DFT (r2SCAN) run on CaBr4 (P-1, No. 2) finished: electronic permittivity by r2SCAN = 4.35
r2SCAN+rVV10 run on GaSi2Sb (I-42d) finished: density = 4.26 g/cm³, energy above competing phases = 214 meV/atom, cohesive energy = 3.75 eV/atom